Simulation summary

| formula | symmetry | theory | result | measured |
|---|---|---|---|---|
| rhombohedral Ag2BeCl4 | #148 | DFT-r2SCAN | calculated density 3.35 g cm⁻³; cohesive energy 3.14 eV/atom | - |
| cubic Rb2AlBO4 | #216 | DFT-r2SCAN | calculated density 4.35 g cm⁻³; cohesive energy 5.35 eV/atom | - |
| monoclinic TlCu3Se2 | #12 | DFT-r2SCAN | calculated density 7.78 g cm⁻³; signed distance to the hull of all other phases (positive above) 20 meV atom⁻¹; cohesive energy 3.38 eV/atom | - |
| rutile VO2 | P42/mnm | DFT-r2SCAN | calculated density 4.72 g cm⁻³; signed distance to the hull of all other phases (positive above) 14 meV atom⁻¹; cohesive energy 6.08 eV/atom | density 4.65 g/cm³ (tetragonal, theoretical density); VO2 (P21/c): cohesive energy 5.96 eV per atom (heats of formation) |
| MgPd2Ga2Sn | R3m | DFT (LDA) | calculated density 7.48 g cm⁻³; electronic density of states at the Fermi level N(EF) 0.38 per eV per atom | - |
| ZrTiSi3Sb | Cmcm | DFT-r2SCAN | calculated density 5.57 g cm⁻³; signed distance to the hull of all other phases (positive above) 26 meV atom⁻¹; cohesive energy 5.06 eV/atom; electronic density of states at the Fermi level N(EF) 0.28 per eV per atom | - |
| cubic TmPt3 | #221 | DFT-r2SCAN | calculated density 18.74 g cm⁻³; signed distance to the hull of all other phases (positive above) -140 meV atom⁻¹; electronic density of states at the Fermi level N(EF) 0.72 per eV per atom | - |
| tetragonal Be2PoTe | #122 | r2SCAN+rVV10 | calculated density 6.23 g cm⁻³; signed distance to the hull of all other phases (positive above) 2 meV atom⁻¹; cohesive energy 3.47 eV/atom | - |
| NaLiSc2O4 | R-3m | DFT-r2SCAN | calculated density 3.51 g cm⁻³; signed distance to the hull of all other phases (positive above) 24 meV atom⁻¹; cohesive energy 5.92 eV/atom | - |
| Na3AlBr6 | C2 | r2SCAN+rVV10 | calculated density 3.48 g cm⁻³; signed distance to the hull of all other phases (positive above) 54 meV atom⁻¹; cohesive energy 3.15 eV/atom | - |
| monoclinic K2NaAlO3 | #12 | DFT-r2SCAN | calculated density 2.70 g cm⁻³; signed distance to the hull of all other phases (positive above) 27 meV atom⁻¹; cohesive energy 4.32 eV/atom | - |
| cubic Li2BaCaH6 | #225 | DFT-r2SCAN | calculated density 2.92 g cm⁻³; signed distance to the hull of all other phases (positive above) 43 meV atom⁻¹; cohesive energy 2.69 eV/atom | - |
| tetragonal HfCr2Ga4 | #139 | DFT-r2SCAN | calculated density 8.55 g cm⁻³; signed distance to the hull of all other phases (positive above) 61 meV atom⁻¹; cohesive energy 3.75 eV/atom; electronic density of states at the Fermi level N(EF) 0.24 per eV per atom | - |
| Heusler Cu2ZrAl | #225 | DFT-r2SCAN | calculated density 6.82 g cm⁻³; signed distance to the hull of all other phases (positive above) 7 meV atom⁻¹; cohesive energy 4.66 eV/atom; electronic density of states at the Fermi level N(EF) 0.30 per eV per atom | - |
| monoclinic BiCuW2O8 | #15 | DFT-r2SCAN | calculated density 7.69 g cm⁻³; signed distance to the hull of all other phases (positive above) 56 meV atom⁻¹; cohesive energy 5.59 eV/atom | - |
| NaGe2N3 | Imm2 | DFT-r2SCAN | calculated density 4.76 g cm⁻³; signed distance to the hull of all other phases (positive above) 75 meV atom⁻¹; cohesive energy 4.13 eV/atom | - |